DFT results

With r2SCAN, we obtain for DyPaNi2B8(211) surface in I4/mmm (NSP calculation) a surface energy of 2.51 J/m^2.
With r2SCAN, we obtain for RaSiO3 in C2/c an E_form of -3.17 eV/atom.
Calculations on Ba2Al6SnTe12 in P4/n with HSE06 yield a calculated E_gap of 1.76 eV.
With r2SCAN, we obtain for Ti5VC4(100) surface in C2/m a surface energy of 1.76 J/m^2.
With r2SCAN, we obtain for Ba2PbSc2S6(110) surface in C2/c a surface energy of 0.57 J/m^2.
With HSE06+D3, we obtain for ZnInGaSnP4 in I-4 a calculated E_gap of 1.67 eV.
Calculations on CoCu5AgBe3 in P4mm with r2SCAN yield a theoretical density of 7.95 g/cm³, an energy relative to the most stable decomposition products of 41 meV/atom, an E_coh per atom of 3.91 eV/atom and an electronic DOS g(EF) of 0.26 per eV per atom.
Calculations on GaAlTeSe in P63mc with r2SCAN+rVV10 yield a theoretical density of 4.56 g/cm³, an energy relative to the most stable decomposition products of 42 meV/atom and an E_coh per atom of 3.59 eV/atom.
Calculations on Zn3Ti4N7(14-50) surface in R3 with r2SCAN yield a surface energy of 1.55 J/m^2.
Calculations on Te7S2 in C2 (temperature: 300) with Boltzmann equation in r2SCAN+rVV10 yield an isotropic average of the lattice thermal conductivity tensor at room temperature (Boltzmann transport, r2SCAN meta-GGA) of 0.70 W/m-K, a κ_lat along the lowest-conductivity axis (T = 300 K, BTE, r²SCAN) of 0.40 W/m-K, a lattice thermal conductivity anisotropy ratio κ_max/κ_min at room temperature (BTE, r2SCAN) of 2.54, a mean fractional phonon linewidth at room temperature from r²SCAN Boltzmann transport calculations of 3.30 % and a wave-like tunneling fraction of the lattice thermal conductivity at room temperature from the Boltzmann transport equation with r2SCAN of 11.91 %.
Calculations on GeSeS in Pmmn with HSE06 yield a smallest vertical energy difference, up to 5 eV, between the electron band and the next band near the conduction band edge in HSE06 of 0.82 eV and an average in-plane electron effective mass (HSE06) of 0.19 mₑ.
Calculations on CuZn2As2O6 in Pbam with r2SCAN+U yield an E_form of -1.42 eV/atom.
Calculations on Ru3OsSi4 in R-3m with r2SCAN yield an incompressibility of 290 GPa.
Calculations on HgGa2GeAs4 in I-42m with r2SCAN+rVV10 yield an atomic volume of 23.7 Å³ per atom.
With r2SCAN, we obtain for Cr9C7N2(191) surface in Amm2 (NSP calculation) a surface energy of 3.57 J/m^2.
Calculations on spinel MgCo2O4 with DD-r2SCANH yield an Eg^dir − Eg (DD-r2SCANH) of 0.00 eV.